Simulation summary

RbCuTiN₂ (P-4m2)
functional: DFT-PBE
harmonic mean of the directional hole effective masses: 1.420 mₑ

Ba₄PbO₅ (I4/mmm)
functional: DFT-PBE
harmonic mean of the directional hole effective masses: 0.460 mₑ